Computed values

crystal  system  functional  ¹⁷O hyperfine coupling (A_xx + A_yy + A_zz)/3 [MHz]  axial component of the ¹⁷O hyperfine tensor, (A∥ − A_iso)/2 [MHz]  nuclear quadrupole coupling constant of ¹⁷O [MHz]  electric field gradient asymmetry parameter  integrated spin magnetization in the atom's Voronoi volume [electrons]  atomic s spin population ρ_s (PAW sphere) [electrons]
zincite (zinc oxide)  substitutional lithium on the zinc site complexed with substitutional nitrogen on the oxygen site, charge -1, spin 1/2, about C3v symmetry, nucleus: O with 4 Zn at 1.96 to 2.02 Å, 3.07 Å from the atom with the most spin, mean of 3 alike  HSE06  -12.0  -4.01  0.42  0.02  0.021  0.002